First-principles data

Calculations on hexagonal Fe3MnTi2 (10-11) in P6_3/mmc, no. 194 with DFT-r2SCAN yield a work function of 3.51 eV.